Calculated properties

DFT (LDA) run on Al1 As1 In3 N1 P2 (No. 6) finished: density of states within about 0.4 eV of the Fermi level = 0.090 states/eV per atom, energy of mixing from Al4NP2As and In4NP2As in the Pm structure = 51.16 meV/atom